Simulation summary

BaSrZn2 (space group P4/mmm) was studied in r²SCAN, where its states at the Fermi level equals 0.66 per eV per atom.
CaCo2O4 (space group Cmcm) was studied in r2SCAN+U shifted to the HSE06 gap, where its onset of direct absorption at 1 per μm equals 2.93 eV, its computed onset above band gap equals 0.17 eV, its onset of direct absorption at 10 per μm equals 3.00 eV, its direct absorption at 589 nm equals 0.00 per μm and its efficiency of an ideal solar cell 0.5 μm thick by direct absorption equals 5.0 %.
Within r²SCAN, CaZn2P2 (space group P-3m1) is found to have a shear modulus of 50.4 GPa, a Young's modulus of 123 GPa, a Poisson ratio of 0.22, a density of 4.07 g/cm³, a hydrostatic bulk modulus of 74.1 GPa and a universal anisotropy index of 0.24.
Al3La2Zn5 (space group Ibam) was studied in r²SCAN, where its interband ε2 (0.5 eV) equals 36, its interband ε2 (0.75 eV) equals 21, its interband ε2 (1 eV) equals 22, its interband ε2 (1.25 eV) equals 25, its interband ε2 (1.5 eV) equals 22 and its interband ε2 (2 eV) equals 22.
KNdTe4 (space group P4/nbm) was studied in r2SCAN+rVV10, where its shear modulus equals 19.1 GPa, its Young's modulus equals 47.2 GPa, its Poisson ratio equals 0.24, its density equals 5.54 g/cm³, its hydrostatic bulk modulus equals 27.3 GPa and its universal anisotropy index equals 1.3.
Within r²SCAN, RuRh (space group P-6m2) is found to have a volume of 13.6 Å³ per atom.
Within r²SCAN, TiCr2Mn (space group F-43m) is found to have a wavelength (dip in reflectance) of 480 nm and a reflectance (dip in reflectance) of 48 %.
Rh6SiZn5 (space group Immm) was studied in r²SCAN, where its shear modulus equals 90.2 GPa, its Young's modulus equals 236 GPa, its Poisson ratio equals 0.31, its density equals 10.3 g/cm³, its hydrostatic bulk modulus equals 205 GPa and its universal anisotropy index equals 0.28.
La3NdO4Se3 (space group Amm2) was studied in r²SCAN, where its electron density of states mass equals 0.84 m_e, its effective density of conduction states at 300 K equals 1.9e+19 per cm³, its distance to the next conduction band equals 1.13 eV, its hole mass equals 0.60 m_e, its hole density of states mass equals 3.5 m_e and its effective density of valence states at 300 K equals 1.6e+20 per cm³.
Within r²SCAN, Ta3CAs (space group Cmcm) is found to have an electrons per atom (filled shells, Ta 5d) of 4.0, a band centre from the Fermi level (filled shells, Ta 5d) of -3.57 eV, an electrons per atom (filled shells, C 2p) of 3.3, a band centre from the Fermi level (filled shells, C 2p) of -5.23 eV, an electrons per atom (filled shells, As 4s) of 1.5 and a band centre from the Fermi level (filled shells, As 4s) of -13.13 eV.
Within r²SCAN, AlCoNb6 (space group Pm-3) is found to have a colour CIELAB (L*) of 84, a colour CIELAB (a*) of 3, a colour CIELAB (b*) of 2 and a colour CIELAB (C*) of 3.
AlBa2Ge2Li (space group Ibam) was studied in r²SCAN, where its permittivity at 633 nm (ε1) equals 15 and its permittivity at 633 nm (ε2) equals 17.
CsCl-type RuYb was studied in r²SCAN, where its reflectance (450 nm) equals 39 %, its reflectance (550 nm) equals 56 %, its reflectance (633 nm) equals 60 % and its reflectance (650 nm) equals 61 %.
Sc3Ni4Al2 (space group C2/m) was studied in r²SCAN, where its states at the Fermi level equals 0.61 per eV per atom.
dicesium chromate (space group Pnma) was studied in r²SCAN, where its nearest neighbours (Cr–O) equals 1.64 Å and its nearest neighbours (Cs–O) equals 3.00 Å.
HfW8Zr3 (space group R3m) was studied in r²SCAN, where its permittivity at 633 nm (ε1) equals 9.7 and its permittivity at 633 nm (ε2) equals 32.
Within r²SCAN, Sc2AgZn6 (space group P6/mmm) is found to have an interband ε2 (3 eV) of 17 and an interband ε2 (5 eV) of 7.0.
Within r²SCAN, Ca4H14Mg3 (space group P-62m) is found to have an energy of formation of -0.50 eV per atom.
V6CrRu (space group Pm-3) was studied in r²SCAN, where its plasma frequency equals 2.51 eV, its rms Fermi velocity equals 1.97 ×10⁵ m/s and its resistivity times mean free path equals 17.1 ×10⁻¹⁶ Ω m².
Within r²SCAN, CNbPV (space group P6_3mc) is found to have a resistivity times mean free path along worst axis of 13.4 ×10⁻¹⁶ Ω m².
Within r²SCAN, Ta3Nb2Al (space group Cmmm) is found to have a shear modulus of 62.6 GPa, a Young's modulus of 168 GPa, a Poisson ratio of 0.34, a density of 11.9 g/cm³, a hydrostatic bulk modulus of 181 GPa and a universal anisotropy index of 0.42.
C4MoNTi4 (space group R-3m) was studied in r²SCAN, where its electrons per atom (filled shells, Ti 3d) equals 2.6, its band centre from the Fermi level (filled shells, Ti 3d) equals -3.82 eV, its electrons per atom (filled shells, Mo 4d) equals 4.5, its band centre from the Fermi level (filled shells, Mo 4d) equals -4.31 eV, its electrons per atom (filled shells, C 2p) equals 3.3 and its band centre from the Fermi level (filled shells, C 2p) equals -4.01 eV.
Cu4LaSc (space group P6/mmm) was studied in r²SCAN (remark: metallic, and in good metals electrons carry most of the heat), where its bulk over shear modulus equals 3.97, its longitudinal sound speed equals 4.13 km/s, its transverse sound speed equals 1.79 km/s, its mean sound speed equals 2.02 km/s, its Debye temperature equals 230 K and its minimum lattice thermal conductivity equals 0.62 W/(m K).
Within r2SCAN+rVV10, CaF (space group P4/nmm) is found to have an elastic constant (C11) of 80.5 GPa, an elastic constant (C12) of 21.3 GPa, an elastic constant (C13) of 23.2 GPa, an elastic constant (C33) of 78.1 GPa, an elastic constant (C44) of 15.8 GPa and an elastic constant (C66) of 26.5 GPa.